Calculations on S replacing O in α-Al₂O₃ (electrically neutral) with PBEsol (partly with r2SCAN force constants) + T-matrix (remark: not checked against measurements) yield a lowest resonant phonon-scattering frequency (sharp or broad, from the scattering phase shifts) of 5.9 THz. With r2SCAN+rVV10, we obtain for the reaction O-H* + GeCl4 → O-GeCl3* + HCl (first ligand exchange) on (1̄11) surface of monoclinic HfO₂, hydroxylated with 2.3 terminal and 2.3 bridging OH per nm² (in-plane supercell area of 1.31 nm²) a zero-point correction to the adsorption energy before reaction of 0.04 eV. With PBEsol on r2SCAN geometries, we obtain for Mn interstitial migration in IrSi (space group Pnma) (short axis b, intermediate axis a, long axis c) (remark: not checked against measurements) a migration barrier (along [010]) of 1.85 eV, a migration barrier (within the (100) plane) of 1.89 eV, a migration barrier (in all three dimensions) of 2.05 eV and a solution energy at the highest saddle (against bulk Mn) of 3.49 eV. With HSE06 on r2SCAN+rVV10 geometries, we obtain for polar orthorhombic (Pca21) Hf0.75Zr0.25O2 with uncompensated vacancies on 6.25% of the O sites (stress-free, one quasi-random Hf24Zr8O60 cell, uniform polarization reversal with oxygen crossing the cation planes, through Pbcm) a computed band gap (at the transition state) of 2.00 eV. Calculations on wurtzite AlN alloyed with Ca and Sn at 25% and 25% of the cation sites, respectively (0 GPa, Al₂₄Ca₁₂Sn₁₂N₄₈ quasirandom supercell, single configuration, one polar domain) with DFT (PBEsol) (remark: not checked against measurements; the gap is narrow, which makes responses unsure) yield an elastic constant C11 of 221 GPa, an elastic constant C12 of 106 GPa, an elastic constant C13 of 96 GPa, an elastic constant C33 of 204 GPa and an elastic constant C44 of 63 GPa. Calculations on In on Ga's site next to Mn on Ga's site in wurtzite GaN (space group P63mc) (charge +2, spin 1, about C1 symmetry, nucleus: Ga with 4 N at 1.92 to 2.03 Å, 3.19 Å from the atom with the most spin) with HSE06 hybrid DFT (remark: the isotropic part lacks core polarization) yield an isotropic ⁶⁹Ga hyperfine coupling a of 25.2 MHz and an axial ⁶⁹Ga hyperfine coupling b (A∥ = a + 2b) of 1.75 MHz. With HSE06 hybrid DFT, we obtain for a missing oxygen atom with 2 added hydrogen atoms near the GaN(0001)/Al₂O₃ interface (depth 2.7 Å in a-Al₂O₃ from interface 1 with the Ga face (0001) of GaN) (remark: one site in one model; shallow levels aren't counted; the passivant doesn't stay bonded at the defect; includes a wider rearrangement of the stack) a stable charge with the Fermi level at the VBM of GaN of 4 e and a stable charge with the Fermi level at the CBM of GaN of 0.00 e. With harmonic transition-state theory on r2SCAN+rVV10//rev-vdW-DF2, we obtain for the reaction Si2H6* → SiH3SiH2* + H* on Ru(10-15) precovered with 8.9 O per nm² (1.35 nm² cell) (remark: the same calculation in rev-vdW-DF2 missed its lab check on clean surfaces' barriers; it may split as it lands; the search may have missed a lower arrangement of the layer; the barrier may be too low, as DFT didn't follow the whole path) a log10 of the forward rate constant in s⁻¹ (200 °C) of 12.2, a log10 of the forward rate constant in s⁻¹ (300 °C) of 12.4 and a log10 of the forward rate constant in s⁻¹ (400 °C) of 12.6.